First-principles data

formula  system  theory  remark  ΔE of reaction, isolated reactants to isolated products [eV]
•Si≡(Ge,O,Si) dangling bond near the interface of the HfO2/SiO2/Si0.75Ge0.25(001) stack with the Si0.75Ge0.25 strained to Si  0.6 Å into the Si0.75Ge0.25 from interface 1, the upper (001) face of Si0.75Ge0.25 against SiO2, total charge 0, reaction: Si• + HCl → Si-Cl + H  LC-ωPBE  one path at one site in one model; the released atom ends up bonded, not free; an end point may not be fully relaxed; not checked against measurements  0.60